DFT results

Hf substituting for one Ru atom at a depth of 4.2 Å in Ru(0001) / BEEF-vdW on rescaled rev-vdW-DF2 geometries (remark: the same calculation in rev-vdW-DF2 missed its lab check on pure metals) / substitution energy (Hf taken from solid Hf, Ru returned to solid Ru): -0.61 eV
amorphous InZnO_x (In/Zn = 1/1), O atom (bonded to 1 In and 3 Zn; 3.03 Å from the defect) at an O vacancy (charge 0; the missing O was bonded to 1 In and 3 Zn; nearest metals In at 1.5 Å, Zn at 1.7 Å, Zn at 2.4 Å, Zn at 2.4 Å and In at 3.4 Å) / r2SCAN (remark: such values missed their lab check; a learned potential made the glass) / quadrupole coupling C_Q of ¹⁷O: -2.42 MHz / field-gradient asymmetry η: 0.75